{"formula": "rutile GeO2", "sg": "P42/mnm", "case": "Hg on Ge's site, charge 0, spin 1, about D2h symmetry, nucleus: Ge with 6 O at 1.84 to 1.93 Å, 2.95 Å from the atom with the most spin, mean of 2 alike", "xc": "DD-PBE0 on HSE06 geometries", "remark": "the isotropic part lacks core polarization", "⁷³Ge isotropic HF parameter a [MHz]": 6.24, "⁷³Ge anisotropic hf coupling A_aniso (A∥ = A_iso + 2A_aniso) [MHz]": -0.06}
{"formula": "hafnium disulfide (HfS2)", "sg": "P-3m1", "case": "1T polytype, pulled in tension in the [10-10] direction, other stresses relaxed", "xc": "r2SCAN+rVV10", "remark": "past the first instability in r2SCAN+rVV10", "shortest interatomic distance d(Hf–S) at the highest stress for pairs that were neighbours before straining [Å]": 2.53, "largest separation of initially neighbouring hafnium and sulfur atoms at the highest stress reached [Å]": 2.88}
{"formula": "CHOH on Ru(0001) with 2.0 preadsorbed CH2CHCHCH2 per nm²", "case": "lateral cell area: 1.02 nm²", "xc": "rev-vdW-DF2", "remark": "this method missed its lab check on clean surfaces; an adsorbed state may be short-lived", "ΔE_form with CH4, H2O and H2 gases as the energy reference [eV]": 1.34, "change in adsorption energy relative to the clean surface (positive = weaker binding) [eV]": 0.19}
{"formula": "monoclinic hafnium oxide", "sg": "P21/c", "case": "complex of tungsten incorporated on the hafnium sublattice and silicon incorporated on the hafnium sublattice (W_Hf–Si_Hf), μ_tot(q = -1) = 1 μB, μ_tot(q = -2) = 2 μB, q = -2 in a metastable atomic configuration", "xc": "HISS", "remark": "may be a broken-symmetry spin state; such values missed their lab check", "Franck–Condon shift dFC in charge state -1, from the geometry of charge state -2 [eV]": 1.33, "Huang-Rhys parameter for charge state -1, from the relaxed geometry of charge state -2": 24, "effective vibrational energy ħΩ of the charge -1 state along the -1/-2 configuration coordinate [meV]": 50, "Franck–Condon shift dFC in charge state -2, from the geometry of charge state -1 [eV]": 1.16, "Huang-Rhys parameter for charge state -2, from the relaxed geometry of charge state -1": 23, "effective vibrational energy ħΩ of the charge -2 state along the -1/-2 configuration coordinate [meV]": 46}
{"formula": "α-cristobalite SiO2(101) with 4.9 single silanols per nm²", "case": "band of the free O-H stretch of hydrogen-bonded OH2 bonded to Y (one mode per cell) at the reacting site before the step Y-O-H* + HfCl4 → Y-O-HfCl3* + HCl (earlier: YCp3 binds at O-H and loses Cp as CpH, then H2O replaces the grafted group's Cp with OH, releasing CpH (twice)), 1.6 nm² cell", "xc": "DFT (PBEsol)", "remark": "such values missed their lab check in r2SCAN+rVV10; one OH had gained or lost an atom beforehand, which the equation doesn't show", "harmonic vibrational wavenumber ν̃ [cm^-1]": 3709}
{"formula": "bare wurtzite ZnO(10-10)", "case": "ordered monolayer of the thiol C6H6S (R-SH → RS* + H*, R = phenyl, H* on a surface anion), 2.39 molecules per nm², 2 per cell", "xc": "r2SCAN+rVV10 on rev-vdW-DF2 geometries", "remark": "not checked against measurements", "per-molecule reaction energy ΔEr (from the uncoated surface and gaseous reactant, ΔEr < 0 favorable) [eV]": -2.57}
{"formula": "monoclinic zirconia", "case": "complex of titanium incorporated on the zirconium sublattice and magnesium incorporated on the zirconium sublattice (Ti_Zr–Mg_Zr), charge -1, spin 1/2, about C1 symmetry, nucleus: Ti with 7 O at 1.78 to 2.51 Å, part of the defect, 4.22 Å from the atom with the most spin", "xc": "r2SCAN on HSE06 geometries", "remark": "transition-metal guests' couplings missed their lab check; this charge is never the stable one; in a test radical the isotropic part was over 25% off the all-electron value", "⁴⁷Ti isotropic hyperfine coupling constant [MHz]": 0.00, "⁴⁷Ti anisotropic hyperfine coupling b (A∥ = a + 2b) [MHz]": -0.04}
{"formula": "4H-silicon carbide", "case": "silver interstitial (Ag_i), 4H polytype, charge 0, spin 1/2, about Cs symmetry, nucleus: Si with 4 C at 1.85 to 1.91 Å and 1 Si at 2.44 Å, 2.44 Å from the atom with the most spin", "xc": "hybrid DFT (HSE06)", "remark": "this charge is never the stable one", "atomic spin population (Voronoi partitioning) [electrons]": 0.046, "s-orbital spin population in the atom's PAW sphere [electrons]": 0.003, "integrated p spin density inside the atomic PAW sphere [electrons]": -0.001, "Nd↑ − Nd↓ in the atom's PAW sphere [electrons]": 0.016}